Calculated properties

Compound, Symmetry, System, Functional, Remark, Average electron effective mass [m_e]
LaYLu2O6, Pm, "+2% uniaxial strain along [100], other dimensions held", PBEsol, -, 0.56
monoclinic PdSeS, "P2_1/c, monoclinic", "biaxial ε_∥ = -2.4%, (010) plane", PBEsol, -, 0.43
CdZn4Se5, I-4m2, +2.4% biaxial strain in the (001) plane, LDA, -, 0.07
monoclinic LuInSi2O7, "C2, monoclinic", -, PBEsol, -, 0.44
Ti3N2O3, Cmc21, +1.6% biaxial strain in the (001) plane, AM05, -, 1.51
orthorhombic B3N2P, "Imm2, orthorhombic", +0.8% axial strain in the [100] direction, LDA, -, 0.30
phenacite-type Ge3N4, -, "biaxial ε_∥ = -1.2%, (0001) plane", PBEsol, -, 0.25
cubic Sr2HfGeO6, "Fm-3m, cubic", -, WC, -, 0.36
rhombohedral BaCaF4, "R-3m, rhombohedral", same cell size and shape as SrCaF4, PBE, doubtful, 0.53
trigonal Mg3Cd2Zn3O8, "P3m1, trigonal", -3% axial strain in the [1-100] direction, PBE, -, 0.19
tetragonal B2TaNbO8, "I-4m2, tetragonal", +1% axial strain in the [110] direction, PBEsol, doubtful: the result may have an error that comes from the set-up or the analysis, 3.64
orthorhombic Ba2OCl2, "Cmmm, orthorhombic", -, LDA, -, 0.56